{"compound": "Ce1 Hf7 O16", "space_group": "P1, triclinic", "method": "r2SCAN, of the electrons alone, at long wavelengths", "birefringence Δn": 0.051, "real part of the refractive index": 2.242}
{"compound": "O4 Pa1 Y1", "space_group": "C2/m, monoclinic", "method": "r2SCAN, of the electrons alone, at long wavelengths", "birefringence Δn": 0.008, "real part of the refractive index": 2.232}
{"compound": "Cd1 Ga4 O12 Sc2 Ti1", "space_group": "P-1, triclinic", "method": "r2SCAN, of the electrons alone, at long wavelengths", "birefringence Δn": 0.095, "real part of the refractive index": 2.022}
{"compound": "scandium aluminate", "space_group": "Pnma, orthorhombic", "method": "HSE06, of the electrons alone, at long wavelengths", "birefringence Δn": 0.101, "real part of the refractive index": 1.814}
{"compound": "scheelite-type lead tungstate", "experiment": "size of the birefringence 0.08 (stolzite, at 589 nm), refractive index 2.3 (single crystal)", "method": "r2SCAN, of the electrons alone, at long wavelengths", "birefringence Δn": 0.062, "real part of the refractive index": 2.137}
{"compound": "LaMg2TaO6", "space_group": "P42/n", "method": "r2SCAN, of the electrons alone, at long wavelengths", "birefringence Δn": 0.051, "real part of the refractive index": 2.025}
{"compound": "Sr5LaAlHf3Ge2O18", "space_group": "P21/m", "method": "r2SCAN, of the electrons alone, at long wavelengths", "birefringence Δn": 0.018, "real part of the refractive index": 2.017}
{"compound": "lead aluminate", "space_group": "Cmcm, orthorhombic", "experiment": "PbAl2O4 (phase not stated): refractive index 1.85 (at 589 nm, along c)", "method": "r2SCAN, of the electrons alone, at long wavelengths", "birefringence Δn": 0.027, "real part of the refractive index": 1.919}
{"compound": "ThHf2O6", "space_group": "P21/c", "method": "HSE06, of the electrons alone, at long wavelengths", "birefringence Δn": 0.079, "real part of the refractive index": 2.070}
{"compound": "Hf1 Lu1 O6 Ta1", "space_group": "Pc, monoclinic", "method": "HSE06, of the electrons alone, at long wavelengths", "birefringence Δn": 0.062, "real part of the refractive index": 2.046}
{"compound": "Ba5Sr2O5(O2)2", "space_group": "I4/mmm", "method": "r2SCAN, of the electrons alone, at long wavelengths", "birefringence Δn": 0.094, "real part of the refractive index": 1.925}
{"compound": "B2 Hf2 O7", "space_group": "P21/m, monoclinic", "method": "HSE06, of the electrons alone, at long wavelengths", "birefringence Δn": 0.069, "real part of the refractive index": 1.920}
{"compound": "O5 Pb2 W1", "space_group": "C2/m, monoclinic", "method": "r2SCAN, of the electrons alone, at long wavelengths", "birefringence Δn": 0.111, "real part of the refractive index": 2.049}
{"compound": "monoclinic WO3", "space_group": "P21/c", "experiment": "size of the birefringence 0.42 (single crystal, 298 K, maximum birefringence, modified Chaulnes method), refractive index 2.5 (single crystal, 298 K, mean of principal indices, modified Chaulnes method)", "method": "r2SCAN, of the electrons alone, at long wavelengths", "birefringence Δn": 0.318, "real part of the refractive index": 2.307}
{"compound": "O6 Te2 Zr1", "space_group": "P41212, tetragonal", "method": "r2SCAN, of the electrons alone, at long wavelengths", "birefringence Δn": 0.156, "real part of the refractive index": 2.037}
{"compound": "Y2HfO5", "space_group": "P-1", "method": "r2SCAN, of the electrons alone, at long wavelengths", "birefringence Δn": 0.031, "real part of the refractive index": 2.005}
{"compound": "thulium hafnate", "space_group": "P1, triclinic", "method": "HSE06, of the electrons alone, at long wavelengths", "birefringence Δn": 0.038, "real part of the refractive index": 1.987}
{"compound": "hexagonal yttrium oxide", "space_group": "P-3m1, trigonal", "experiment": "Y2O3 (Ia-3): refractive index 1.892 (electronic long-wavelength limit, extrapolated from dispersion)", "method": "r2SCAN, of the electrons alone, at long wavelengths", "birefringence Δn": 0.050, "real part of the refractive index": 2.028}
{"compound": "Al7 Ga1 Lu4 O24 Sc4", "space_group": "I41/a, tetragonal", "method": "HSE06, of the electrons alone, at long wavelengths", "birefringence Δn": 0.013, "real part of the refractive index": 1.878}
{"compound": "yttrium orthoaluminate", "space_group": "Pnma, orthorhombic", "experiment": "size of the birefringence 0.017 (single crystal, at 589 nm), refractive index 1.96", "method": "r2SCAN, of the electrons alone, at long wavelengths", "birefringence Δn": 0.032, "real part of the refractive index": 1.960}
{"compound": "HfZrO4", "space_group": "P21/c", "method": "r2SCAN, of the electrons alone, at long wavelengths", "birefringence Δn": 0.059, "real part of the refractive index": 2.216}
{"compound": "Ge1 Hf3 O8", "space_group": "P-43m, cubic", "method": "r2SCAN, of the electrons alone, at long wavelengths", "birefringence Δn": 0.000, "real part of the refractive index": 2.142}
{"compound": "Ga1 O6 Sc1 Ti1 Zn1", "space_group": "P-1, triclinic", "method": "r2SCAN, of the electrons alone, at long wavelengths", "birefringence Δn": 0.125, "real part of the refractive index": 2.089}
{"compound": "tetragonal barium peroxide", "experiment": "refractive index 1.775 (at 589 nm, middle principal value)", "method": "r2SCAN, of the electrons alone, at long wavelengths", "birefringence Δn": 0.069, "real part of the refractive index": 1.832}